Simulation summary

r²SCAN gives an In dopant on a Zn site (InZn) (next to 2 Se and 2 Te) in orthorhombic Zn4SSe2Te (Amm2, no. 38) (1 in 16) an a of 4.073 Å, a cell length b of 8.181 Å, a lattice constant c of 11.52 Å, a ⟨d_NN⟩ (dopant site, 4-fold coordination) of 2.671 Å and a lattice volume change on a per-atom basis of 2.821 %. r²SCAN gives monoclinic Nb8V2Mo (C2/m, no. 12) an a of 15.21 Å, a cell length b of 4.565 Å, a lattice constant c of 5.369 Å, a density of 8.383 g/cm3, an average nearest-neighbour interatomic distance of 2.725 Å and an interaxial angle β in the conventional cell of 90.20 degrees. r²SCAN+D3(BJ) predicts that a Se dopant on a S site (SeS) (site 1 of 4) in hexagonal ZrTaMo2S8 (P-6m2, no. 187) (1 in 32) has an a of 3.304 Å, a lattice constant c of 24.63 Å, a ⟨d_NN⟩ (dopant site, 3-fold coordination) of 2.643 Å and a lattice volume change on a per-atom basis of 0.439 %. GGA-PBEsol predicts that orthorhombic Fe5B2Si (Fmmm, no. 69) has an a of 7.693 Å, a cell length b of 7.694 Å and a lattice constant c of 10.10 Å. r²SCAN gives an Au dopant on a Zn site (AuZn) in tetragonal MgZnSi2P4 (I-4, no. 82) (1 in 5) an a of 5.560 Å, a lattice constant c of 10.33 Å, a ⟨d_NN⟩ (dopant site, 4-fold coordination) of 2.449 Å and a lattice volume change on a per-atom basis of 0.282 %. GGA-PBEsol gives a Ti dopant on a Hf site (TiHf) in cubic HfFe4Pt (F-43m, no. 216) (1 in 4) (remark: doubtful) an a of 6.720 Å, a ⟨d_NN⟩ (dopant site, 16-fold coordination) of 2.794 Å and a lattice volume change on a per-atom basis of -1.442 %. r²SCAN predicts that a Ge dopant on a P site (GeP) (next to 4 In) in tetragonal In4AlP4Sb (I-4m2, no. 119) (1 in 12) has an a of 4.179 Å, a lattice constant c of 30.27 Å, a ⟨d_NN⟩ (dopant site, 4-fold coordination) of 2.578 Å and a lattice volume change on a per-atom basis of 0.694 %. r²SCAN+D3(BJ) predicts that a Sc dopant on a Nb site (ScNb) in 1T-niobium(IV) selenide (11.1% Sc) has an a of 3.524 Å, a lattice constant c of 6.207 Å, a ⟨d_NN⟩ (dopant site, 6-fold coordination) of 2.641 Å and a lattice volume change on a per-atom basis of 1.711 %. HSE gives tetragonal CsIF (I4/mmm, no. 139) an a of 4.461 Å, a lattice constant c of 21.32 Å, a density of 4.366 g/cm3, an average nearest-neighbour interatomic distance of 2.717 Å and a closest atom–atom distance of 2.620 Å. HSE06+D3 gives orthorhombic LaFCl2 (Cmcm, no. 63) an a of 4.157 Å, a lattice constant c of 13.10 Å, a density of 3.877 g/cm3, an average nearest-neighbour interatomic distance of 2.691 Å and a mean bond length at the F site for 3-fold coordination of 2.400 Å. r²SCAN gives rhombohedral Cu2Cr3SbSe8 (R-3m, no. 166) an a of 7.419 Å and a lattice constant c of 18.58 Å. r²SCAN predicts that a Zn dopant on a Ni site (ZnNi) in hexagonal Y2NiGe3 (P6/mmm, no. 191) (1 in 4) has an a of 8.181 Å, a lattice constant c of 4.095 Å, a ⟨d_NN⟩ (dopant site, 3-fold coordination) of 2.358 Å and a lattice volume change on a per-atom basis of 0.989 %.